First-principles data

At the optB88-vdW//rev-vdW-DF2 level, decomposition of adsorbed RuO₃(OH) to adsorbed RuO₃ and adsorbed OH on Al/Ru-terminated RuAl(110) (remark: the same calculation in rev-vdW-DF2 missed its lab check; further bonds break past the saddle) shows an activation barrier relative to the adsorbed reactant of 0.08 eV.
According to HSE06 hybrid DFT, Mo at the Ga position in cubic gallium phosphide (spin-polarized, total moment 2 μB at charge state +1 and 1 μB at charge state 0) has an ε(0/+) − Ev of 0.93 eV and an Ec − ε(0/+) of 1.33 eV.
According to rev-vdW-DF2, the decomposition of surface-bound MoO₂Br₂ to surface-bound MoO₂Br and Br on Mo(321) with 16.2 coadsorbed B atoms per nm² (simulation cell of 1.11 nm² in the surface plane) (remark: the search may have missed a lower arrangement of the layer) has a d(Mo–Br) at the transition state for the bond being cleaved of 3.42 Å, a transition-state imaginary-mode wavenumber with immobile slab atoms, sign dropped of 28 cm⁻¹, a net QTAIM charge on the adsorbate in the transition state of -1.82 e and a zero-point energy correction to the forward activation energy of -0.02 eV.
At the r2SCAN+rVV10 level, the reaction Si-H* + VCl4 → Si-VCl3* + HCl (ligand exchange on a hydrogen-ended surface) on dimerized Si(100)-(2×1), θ(H) = 1 ML, one H on every dimer atom (1.18 nm² slab cell) (remark: not checked against measurements) shows a binding energy before reaction (negative if bound) of -0.39 eV, a reaction energy after desorption of the gaseous product, relative to the separated reactants of 0.64 eV, a reaction energy to the adsorbed product state, referenced to the separated reactants, before desorption of 0.47 eV and a desorption energy of the gaseous product of 0.17 eV.
According to r2SCAN ΔSCF, a pair made of S at the O position and Mg at the Hf position in monoclinic hafnium oxide (charge -2, on the O site with 3 Hf at 2.04 to 2.14 Å, atom: Mg with 5 O at 1.96 to 2.40 Å and 1 S at 2.32 Å, part of the defect) (remark: such values missed their lab check, which had only other elements; the frozen core may make Mg's shifts 10 to 20% too large) has a Mg 2p binding energy minus that of magnesium substituting for hafnium in charge state -2 of -0.54 eV, a Mg 2p initial-state CLS vs. Mg_Hf (q = -2) of -0.27 eV and a final-state contribution to the Mg 2p core-level shift relative to Mg on the Hf site in charge state -2 of -0.27 eV.
At the LAK on r2SCAN geometries level, an O atom (bonded to 4 Zn at 1.88 to 1.99 Å) in In-Ga-Zn oxide (amorphous, 2:1:3 metal atomic ratio) (pristine, quenched model 6) (remark: such values missed their lab check; a learned potential made the glass) shows a NQCC C_Q for ¹⁷O of 1.53 MHz.
According to r2SCAN+rVV10, the reaction Hf* + 4 F* + PMe3(g) → Hf vacancy + HfF4(PMe3)(g) at a top Hf atom (originally bonded to 6 F; already out on the surface, 6.3 Å from its lattice site) on fluorinated monoclinic HfO₂(1̄11) surface at a F coverage of 18.3 nm⁻² (surface: rebuilt, cell area: 1.31 nm²) (remark: not checked against measurements; the surface has many rebuilt forms, and lower ones may exist; the surface is metastable, as it has a lower form) has an overall energy of reaction per atom etched of 1.60 eV.
According to LAK on r2SCAN geometries, an O atom (bonded to 2 Ga and 1 Zn; 3.83 Å from the defect) at an O vacancy holding one H (charge +1; as H on metal; the missing O was bonded to 3 Ga; nearest metals Ga at 1.8 Å, Ga at 1.9 Å, Ga at 2.8 Å, Ga at 3.5 Å and Ga at 3.7 Å) in amorphous GaZnO_x (Ga/Zn = 2/1) (remark: such values missed their lab check; a learned potential made the glass; includes a lasting rearrangement of the glass) has a NQCC C_Q for ¹⁷O of 4.94 MHz.
According to LAK ΔSCF on r2SCAN geometries, an O atom (bonded to 2 Zr at 1.92 to 2.07 Å and 1 Ti at 2.07 Å; 3.3 Å from the defect's centre; 2.0 Å into the monoclinic ZrO2(010) from the electrode's outer plane) at Cl on O's site (2.3 Å into the monoclinic ZrO2(010) from the electrode's outer plane) in a stack of m-ZrO₂(010) with TiN(001) top and bottom electrodes (remark: atoms' shifts narrowly missed their lab check; one small model of the interface; the stack has a lower, rebuilt form; includes a wider rearrangement of the stack; the stack's own moments are left out) has an EB(O 1s, with defect) − EB(O 1s, same atom without defect) of 0.65 eV.
At the r2SCAN meta-GGA level, Cr at the Al position in vanadium aluminum carbide [P6₃/mmc] shows a local magnetic moment on Cr of 2.90 μB, a relaxation volume ΔV_rel of 1.3 Å³, a minimum Cr-V distance of 2.74 Å and a minimum Cr-Al distance of 2.83 Å.
At the DFT (PBEsol) level, the band of the Si-O stretch of OH bonded to Si (mixed with the bend of OH bonded to Si; motion of the slab's own bonds; the lower in wavenumber of 2 such; 2 modes per cell) at the reacting site before the step O-MoCl4* + BEt3 → O-MoEtCl3* + BEt2Cl (earlier: MoCl5 binds at O-H and loses Cl as HCl) on Q³ α-cristobalite SiO₂(101) surface (4.9 SiOH nm⁻²) (lateral cell size 1.6 nm²) (remark: such values missed their lab check in r2SCAN+rVV10) shows an intensity-weighted centroid of the harmonic frequencies of 902 cm⁻¹.
According to ωB97M-V/SMD//B3LYP-D4, In-P bond oxidation in an aqueous medium with H₂O₂ as the oxidizing agent (InP represented by an In(OH)₂(H₂O)-PH₂ cluster) (multistep oxidation in 1 M etchant with 2 extra explicit solvent waters) (remark: this method missed its lab check; includes the metal's uptake of water; the metal may hold too few waters) has an electronic energy of the fourth intermediate relative to the separated reactants (with the bond whole and a new group other than water on the metal after the oxidant has split) of -378.3 kJ/mol, an electronic energy of the fifth transition state relative to the separated reactants (2 H transfers) of -343.2 kJ/mol, an electronic energy of the fifth intermediate relative to the separated reactants (with the bond whole and a new group other than water on the metal after the oxidant has split) of -383.1 kJ/mol, an electronic energy of the sixth transition state relative to the separated reactants (In-P breaks and H transfer) of -338.4 kJ/mol and an electronic energy of the exit-channel complex relative to the separated-reactant asymptote of -491.8 kJ mol⁻¹.